Calculated properties

formula	symmetry	case	theory	remark	result
PtVB₅As₂P₄O₂₆	P2, no. 3	-	r²SCAN	-	modulus of rigidity (G) 36 GPa; E-modulus 89 GPa
SrHfSe₃ (strontium hafnium selenide)	P6₃/mmc, no. 194	-	r2SCAN with spin-orbit coupling	-	r2SCAN+SOC band gap 0.05 eV
Cd₅Ga₂Sb₂S₅	Imm2, no. 44	-	r2SCAN+rVV10	-	modulus of rigidity (G) 21 GPa; E-modulus 55 GPa
FrH (francium hydride)	Fm3̄m, no. 225	-	an independent-particle absorption spectrum (r2SCAN, shifted to HSE06's gap)	-	calculated offset of the absorption edge above Eg 0.00 eV; birefringence at a wavelength of 589 nm 0.000; refractive index n (λ = 589 nm) 1.86
Sr₃AgHBrF₃	Imm2, no. 44	-	r²SCAN	or more	electron effective mass in the heaviest direction 50 mₑ; mh* along the heaviest direction 50 mₑ
BiCuTeSe	R3m, no. 160	-	HSE06 with spin-orbit coupling	-	HSE06 separation of the Weyl nodes closest to the Fermi level 0.00 Å⁻¹; common logarithm of the number of conduction electrons per cubic centimetre at 300 K at the HSE06 level 17.9
Ca₃Al₂TiSn₂O₁₂	I4₁/acd, no. 142	-	r²SCAN	-	theoretical density 4.42 g/cm³; energy relative to the most stable decomposition products -2 meV per atom; cohesive energy per atom 5.89 eV atom⁻¹
NaMgAs	P4/nmm, no. 129	temperature: 300	derived from AMSET without the carriers' screening of phonons (r2SCAN's bands fitted to HSE06's, with spin-orbit coupling), and from the phonons' Boltzmann equation (r2SCAN+rVV10)	-	maximum p-type thermoelectric figure of merit at 900 K (κL scaled from 300 K) 0.81